DFT results

[r2SCAN+rVV10] orthorhombic Na3Cu3P2 [Cmcm]: D_calc = 3.61 g/cc, decomposition energy (negative if stable) = 46 meV atom⁻¹, cohesive energy per atom = 3.20 eV/atom, density of states at the Fermi level = 0.03 per eV per atom
[r2SCAN+U] CoO(OH) [Pmn21], no spin: formation energy = -1.17 eV/atom